When a P atom (in Cl2P; bonded to 2 Cl, and to O of the surface) of reacted PCl3 (split into Cl2P (on O) and HCl (with H from the slab, with no bond to the surface)) on amorphous Al2O3 with 7.2 OH groups/nm² (adsorption density 0.90 nm⁻²) is calculated with HSE06 ΔSCF on r2SCAN+rVV10 geometries (remark: not checked against measurements; one small patch, and a learned potential made the glass; the surface is metastable, as it has a lower form; other products may be lower), the P 2p3/2 binding energy shift relative to P bonded to 3 Cl in gas-phase PCl3 is -1.78 eV.
We ran RPBE ΔSCF on r2SCAN+rVV10 geometries on a P atom (bonded to 2 Ni and 2 Al of the surface) of reacted PCl3 (split into P (on Al and Ni) and 3 × Cl (on Al and Ni)) on clean NiAl(110) surface (adsorption density 1.08 nm⁻²) (remark: not checked against measurements; other products may be lower) and found that its shift in P 2p3/2 core ionisation energy (binding energy plus adsorbate-free surface work function) relative to phosphorus attached to 3 Cl in PCl3 gas is -7.04 eV.
When a P atom (in ClP; bonded to Cl, and to O and 2 Ru of the surface) of reacted PCl3 (split into ClP (on O and Ru) and 2 × Cl (on Ru)) on Ru(0001)-p(2×2)-O (θ = 1/4, hcp sites) (adsorption density 0.99 nm⁻²) is calculated with PBEsol ΔSCF on r2SCAN+rVV10 geometries (remark: not checked against measurements; other products may be lower), the shift in P 2p3/2 core ionisation energy (binding energy plus adsorbate-free surface work function) relative to phosphorus attached to 3 Cl in PCl3 gas is -3.95 eV.
When a P atom (in Cl2P; bonded to 2 Cl, and to O and Ir of the surface) of reacted PCl3 (split into Cl2P (on Ir and O) and Cl (on Ir)) on Ir(111) with one fcc-bound O atom per four top-layer Ir atoms (2×2 periodicity) (adsorption density 0.98 nm⁻²) is calculated with r2SCAN ΔSCF on r2SCAN+rVV10 geometries (remark: not checked against measurements; other products may be lower), the shift in P 2p3/2 core ionisation energy (binding energy plus adsorbate-free surface work function) relative to phosphorus attached to 3 Cl in PCl3 gas is -2.23 eV, the initial-state P 2p3/2 binding energy shift (vs. P bound to 3 Cl in gaseous PCl3, work function of the adsorbate-free surface added) is 0.78 eV and the final-state (FS) term of the P 2p3/2 CLS (ref. P bound to 3 Cl in PCl3 gas, adsorbate-free surface WF added) is -3.01 eV.